DFT results

GaAl3InCuO8 (R3m) by r2SCAN+D3(BJ) (remark: doubtful: it includes the strain energy of another functional's geometry) -> E_form -2.5 eV atom⁻¹
Hg4BeSe5 (I-4) by N12 -> E_form -0.3 eV atom⁻¹
B2 MgTl (Pm-3m) by DFT (PBEsol) -> E_form -0.1 eV atom⁻¹ [experiment: formation enthalpy = -12 kcal/mol (298 K)]
B1 ZnO by PBEsol on HSE06 bands + SOC -> spherically averaged electron mobility μ_n (300 K) 403.6 cm² V⁻¹ s⁻¹ [experiment: ZnO (wurtzite, P63mc): electron mobility = 200 cm²/(V s) (bulk)]
GaAl3Mo4Zr4 (Amm2) by r2SCAN meta-GGA -> longest Ga bond length in the first coordination shell 2.867 Å
CaMg2Te3 (Immm) by PET-OMAD-S (machine-learned potential) (remark: without LO-TO splitting) -> top zone-centre optical mode 212 cm^-1
Al2MgSi2 (P-3m1) by r2SCAN meta-GGA -> mean atomic volume 19 A^3/atom
In2AlSbAs2 (Cm) by PET-OMAD-S (machine-learned potential) -> elastic Debye temperature θ_D 240.7 K
GaAl2SrGe (Imm2) by HSE06 hybrid DFT (remark: doubtful: it includes the strain energy of another functional's geometry) -> E_form -0.3 eV atom⁻¹
Cu2AgAu3 (P4/mmm) by HSE06 hybrid DFT -> computed electronic band gap 0.0 eV
CuTi2Ge (P4/mmm), +1% isotropic strain within the (001) plane by r2SCAN meta-GGA (remark: without LO-TO splitting) -> top zone-centre optical mode 324 cm^-1
GaMoSb (I4mm), at the lattice parameters of MoAlSb by TM -> electronic DOS in a window of about ±0.2 eV centered on the Fermi energy 0.154 states/eV per atom, Fermi-surface average of v_F 3.435 10⁵ m/s
RhTi3 (Pm-3m) by LDA (VWN) -> electronic DOS in a window of about ±0.2 eV centered on the Fermi energy 1.867 states/eV per atom, Fermi-surface average of v_F 2.508 10⁵ m/s
LiMoCl6 (R-3) by DFT (PBEsol) -> lowest zone-center optical phonon frequency (negative if imaginary) 76.36 cm^-1
Pd2VTaSi4 (P4/mmm) by HSE06 hybrid DFT -> bulk modulus B_0 190 GPa
Zn6Te5Se (Cm) by PET-MAD-S 1.6 (machine-learned potential) -> bulk modulus B_0 49 GPa